CdHgZn2S4 (space group R3m) was studied in DFT (PBEsol), where its frequency of the lowest Γ-point optical mode (negative values denote imaginary frequencies) equals 26.96 1/cm.
Within HSE06 hybrid DFT, rhombohedral TiTaAuC (space group R3m) (remark: doubtful: it includes the strain energy of another functional's geometry) is found to have a ΔE$_{f}$ of -0.65 eV/atom.